Calculated properties

According to HSE06 hybrid DFT, CuMnSrTe3(010) surface (P21/m) (8.3 Å film) has a net spin moment of 0.67 μ_B/atom.

At the HSE06 hybrid DFT level, Cl5CsNiRb (Imm2) (remark: doubtful: it includes the strain energy of another functional's geometry) shows an excess enthalpy over a mechanical mixture of I4mm Cs2NiCl5 and I4mm Rb2NiCl5 of 2.955 meV per atom.

At the r2SCAN meta-GGA level, a (101)-oriented slab of RuTi3Zn2 (about 9 Å thick ({310} on the underlying cubic axes), with Zr for the outermost Ti) shows a density of states within about 0.2 eV of the Fermi energy of 0.528 states/eV per atom and a spin polarization near the Fermi level of -26.34 %.

According to rVV10, a two-dimensional structure of BrIO2Y2 (P4mm) (2 layers) has a VBM depth below vacuum of 6.29 eV.

At the r²SCAN+D3(BJ)+SOC level, a two-dimensional structure of BiInS (C2/m) (1 layer) shows a VBM depth below vacuum of 4.63 eV.

At the SOGGA level, a Co_Nb center in niobium(V) oxide (P-1) (1 in 8) shows a total spin moment ms of the cell of 4 Bohr magnetons and a largest atomic spin magnetic moment of 2.128 Bohr magnetons.

According to HSE12s, an Y_Ti center in L12 Rh3Ti (25% Y) has a density of states within about 0.4 eV of the Fermi energy of 0.594 states/eV per atom.

According to HSE06 hybrid DFT, a neutral Ir vacancy (11-fold site) in Mg2Ta2Ir3 (R-3m) (28-atom cell) has a density of states within about 0.4 eV of the Fermi energy of 0.277 states/eV per atom.

According to HSE06 hybrid DFT, the (110) surface of NbRhSb (F-43m) (10.9 Å film) has a calculated VBM–CBM gap of 0.00 eV.

At the PBEsol+DMFT level, a (101) film of CoIn2 (about 8 Å thick, with Ni for the outermost Co) shows a calculated VBM–CBM gap of 0.00 eV.

According to HISS, Fe2MnNi(110) surface (P4mm) (3.4 Å film) has a calculated VBM–CBM gap of 0.00 eV.

At the HSE06 hybrid DFT level, Sn substituting for V in TiVMo6 (P4/mmm) (1 in 4) shows a density of states within about 0.4 eV of the Fermi energy of 0.571 states/eV per atom.